First-principles data

Formula & Space group & Case & Functional & Remark & Result & measured \\
\hline
ScSbSe$_2$Te & P1 & - & rVV10 & - & a-axis length 4.068 Å; lattice constant b 7.130 Å; c 10.11 Å & - \\
Ca2Au4Zn3Sn & P-4m2 & neutral Zn vacancy (8-fold site), 30-atom cell & LDA & - & DOS within ~0.4 eV of E$_F$ 0.404 states/eV per atom & - \\
Hf6TiN7 & I4/mmm & Zr substituting for Hf (site 1 of 3), 16.7% Zr & LDA & - & DOS within ~0.4 eV of E$_F$ 0.338 states/eV per atom & - \\
InSbSe$_3$ & - & neutral selenium monovacancy (next to 3 In and 3 Sb) in a sheet, supercell of 20 atoms & mBEEF & - & EA 4.8 eV & - \\
L12 Pt$_3$In & - & indium-site tantalum, sublattice concentration 1/8 & HSE06 & - & DOS within ~0.4 eV of E$_F$ 0.493 states/eV per atom & - \\
low-cristobalite BeF$_2$ & - & (001)-oriented surface, 5.0 Å thick layer & GW (G₀W₀@r2SCAN) & doubtful & calculated energy band gap 12.8 eV & - \\
CrFe$_3$Sb$_4$ & P$\bar{3}$m1 & (10$\bar{1}$0)-oriented surface, 6.8 Å thick layer & HSEsol & doubtful & work function 4.9 eV & - \\
GeGa4Se7 & Pc & neutral Ga vacancy (site 1 of 4), 48-atom cell, from the pure elements & r²SCAN & - & formation energy 3.3 eV & - \\
PbBrI & Pnma & lead-site strontium, sublattice concentration 1/8 & GGA-PBEsol & - & calculated widest band gap in the vicinity of the Fermi level 2.351 eV; calculated gap between the highest occupied and lowest unoccupied levels 2.351 eV & - \\
YbZnSn & P63mc & - & HSE06 & doubtful & DOS within ~0.2 eV of E$_F$ 0.104 states/eV per atom & - \\
In2SnTeO8 & Cmmm & (010) surface, 10.5 Å film & HSE12s+SOC & - & VBM depth below vacuum 8.8 eV & - \\
Hf5Si3 & P63/mcm & Al substituting for Hf (8-fold site), 1 in 20 & r²SCAN & - & DOS within ~0.4 eV of E$_F$ 0.476 states/eV per atom & - \\
(010) SnK$_2$RbSb$_3$ surface & Cm & film 6.5 angstroms in thickness & GGA-PBEsol & - & work function 3.0 eV & - \\
Hg$_2$ZnSe$_3$ & P3m1 & neutral mercury monovacancy (site 1 of 2), supercell of 24 atoms & LDA & doubtful & net spin magnetization integrated over the cell 0.093 μ_B & - \\
Cd5S3SeTe & Imm2 & (010) surface, 8.5 Å film & GGA-PBEsol & - & EA 4.3 eV & - \\
InGa$_2$AlP$_4$ & P3m1 & (11$\bar{2}$0)-oriented surface, 5.9 Å thick layer & HSE06 & - & calculated direct gap E$_g$,dir 1.876 eV & - \\
ordered W$_{0.4}$Mo$_{0.6}$ & - & film, in (110) orientation,, ≈9-Å-thick layer & HSE06 & - & work function 4.8 eV & - \\
La$_2$AgCu & P4/mmm & - & r2SCAN+SOC & - & ΔE$_f$ -0.2 eV per atom & - \\
ScAgS2 & P3m1 & - & SevenNet-0+D3(BJ) (machine-learned potential) & - & volume per atom 20 Å3/atom & - \\
GeBi$_2$Te$_4$ & R$\bar{3}$m & bismuth-site titanium, sublattice concentration 1/8 & rVV10 & - & net spin magnetization integrated over the cell 1 μ_B; highest spin magnetic moment among all atomic sites 0.865 μ_B & - \\
Ru$_5$Rh$_2$Al$_7$ & P2/m & ruthenium-site silver (site 2 of 3), sublattice concentration 1/10 & BEEF-vdW & - & DOS within ~0.4 eV of E$_F$ 0.526 states/eV per atom & - \\
AgAl & Fd$\bar{3}$m & (001)-oriented surface, 6.0 Å thick layer & PET-OMat-S (machine-learned potential) & - & γ$_{surf}$ 0.9 J m⁻² & - \\
CsMgI$_3$ & P6$_3$/mmc & (10$\bar{1}$0)-oriented surface, 7.0 Å thick layer & HSE06 & - & calculated direct gap E$_g$,dir 4.554 eV & bulk CsMgI3 (CsNiCl3 type, P63/mmc): band gap = 4.8 eV (approximate value) \\
Gd2CuPtAl8Ge4 & C2/m & - & r²SCAN & - & calculated energy band gap 0.0 eV & - \\